First-principles data

* CHC(O)CHO on Cu(111): rev-vdW-DF2 shortest bond from adsorbate C to surface Cu 2.03 Å, shortest bond from adsorbate O to surface Cu 1.97 Å, longest C-H bond length within the adsorbate 1.12 Å, longest C-C bond length within the adsorbate 1.52 Å, longest C-O bond length within the adsorbate 1.29 Å